Simulation summary

- cubic Cu4MgSr [F-43m]: r2SCAN (remark: metallic, and in good metals electrons carry most of the heat) ratio of bulk to shear moduli (K/G) 3.49, longitudinal sound velocity 4.09 km s⁻¹, shear wave velocity 1.86 km s⁻¹, average sound speed v_avg 2.10 km s⁻¹, Debye temp. 245 K, minimum lattice thermal conductivity 0.67 W/mK
- La2ScPt4Zn3 [P-4m2]: r2SCAN Im ε_inter at ħω = 0.5 eV 85, Im ε_inter at ħω = 0.75 eV 54, Im ε_inter at ħω = 1 eV 39, Im ε_inter at ħω = 1.25 eV 32, Im ε_inter at ħω = 1.5 eV 20, Im ε_inter at ħω = 2 eV 13
- hexagonal Hf5Si4 [P63/mcm]: r2SCAN Im ε_inter at ħω = 3 eV 15, Im ε_inter at ħω = 5 eV 12
- rhombohedral RhTbSr3O6 [R-3c]: r2SCAN shear modulus 65.1 GPa, Young modulus 165 GPa, Poisson ratio 0.27, ρ_calc 6.57 g/cm³, incompressibility K 117 GPa, universal elastic anisotropy (AU) 0.33